Calculated properties

the reaction NHCH2CH2N* → NCH2CH2N* + H* on Al/Ni-terminated NiAl(110) | optB88-vdW//rev-vdW-DF2 (remark: the same calculation in rev-vdW-DF2 missed its lab check) | forward activation barrier from the adsorbed reactant: 1.06 eV
SnNbS2 (P63/mmc), r2SCAN structure | PBEsol + Boltzmann transport with a constant mean free path (remark: not checked against measurements) | transverse Lorentz-force magnetoresistance Δρ/ρ (mean over three axes, B × MFP = 100 T nm): 1.5 % | transverse Lorentz-force magnetoresistance Δρ/ρ (mean over three axes, B × MFP = 1000 T nm): 23 % | orbital Δρ_∥/ρ_0 averaged over three axes at Bℓ = 100 T·nm: 0.64 % | orbital Δρ_∥/ρ_0 averaged over three axes at Bℓ = 1000 T·nm: 4.5 %
reaction of HF with GeH2(SiH3)–SiH3 (model compound for SiGe) that cleaves the Ge–Si linkage in aqueous solution, direct mechanism with no adduct intermediate, 3 additional explicit waters, etchant concentration 1 mol/L | ωB97M-V/SMD//B3LYP-D4 (remark: this method missed its lab check; ωB97M-V's barriers for Ge and SiGe are far above those from measured etch rates) | ΔG‡ component at 25 °C from the electronic energy in vacuum: 195.5 kJ/mol | implicit solvation contribution to the free energy barrier at 25 °C: -52.6 kJ/mol | ΔZPE term of the free-energy barrier ΔG‡ at 25 °C: -10.3 kJ/mol | thermal enthalpy contribution to the Gibbs free energy of activation at 25 °C: 5.6 kJ/mol | −TΔS‡ at 25 °C: 35.6 kJ/mol
interstitial oxygen in amorphous indium gallium zinc oxide (In:Ga:Zn = 2:3:1), site whose q = 0 relaxed structure is a peroxide, Ga–O distances 1.93 and 1.96 Å to one O and 2.00 and 2.07 Å to its partner, n-type limit with E_F at the CBM, ½O2 reservoir | DFT-HSE06 (remark: a learned potential made the glass; not checked against measurements, and a related check on crystals missed; one site in one model; includes a lasting rearrangement of the glass) | formation energy in charge state -2: -0.68 eV
InP (space group F-43m) doped with 7.3×10²⁰ cm⁻³ Se occupying 3.7% of the P sublattice, neutral dopants in a periodic supercell, lattice constants fixed at the undoped r2SCAN+rVV10 values, without SOC | LAK on r²SCAN geometries (remark: the same calculation in HSE06 missed its lab check) | rigid-band blue shift of the absorption edge of the undoped host at the same electron density: 0.924 eV | Drude effective mass of the dopant-free host with as many conduction electrons, modelled with rigid bands: 0.302 mₑ | unscreened plasmon energy of the undoped host at matched electron density in the rigid-band approximation (RBA): 1.82 eV
non-crystalline In-Zn oxide of metal composition In:Zn = 2:1, In atom (with a share of the trapped electrons; neighbours O at 2.14, 2.23 and 2.45 Å; H at 1.97 Å; nearest metal In at 3.24 Å; 1.52 Å from the defect) at an O vacancy holding one H (charge -1; as H on metal; the missing O was bonded to 3 In; nearest metals In at 1.5 Å, In at 2.1 Å, In at 2.4 Å, Zn at 2.4 Å and In at 3.6 Å) | HSE06 ΔSCF on r²SCAN geometries (remark: not checked against measurements; a learned potential made the glass; it may ionize in a larger cell; metals trap two of the electrons, and in HSE06 such forms are almost never as stable as charge +1; includes a lasting rearrangement of the glass; without the cell's charged background, about 0.2 eV higher per unit of positive charge) | E_B(In 3d) − ⟨E_B(In 3d, defect-free film)⟩: -0.26 eV
bare RuAl(110) surface, surface Ru atom (bonded to 6 Al and 4 Ru, and to Ti and I of the adsorbate; 0.2 Å above the adsorbate-free surface's top heavy atom) beside intact adsorbed TiI4, θ = 1.00 nm⁻² | RPBE ΔSCF on r²SCAN+rVV10 geometries (remark: its lab check passed, but had no case like this; partly dissociated, with a bond stretched by over 18%; at best metastable, as a reacted form is lower) | Ru 3d5/2 CLS relative to the substrate component: 0.33 eV
a-InGaZnO4 obtained at a quenching rate of 3 K ps⁻¹, O atom (bonded to 2 In and 1 Ga at 1.82 to 2.18 Å), quenched, defect-free, sample ID 7 | HSE06 on r²SCAN geometries (remark: such values missed their lab check; a learned potential made the glass) | ¹⁷O quadrupole coupling C_Q (eQV_zz/h): 4.62 MHz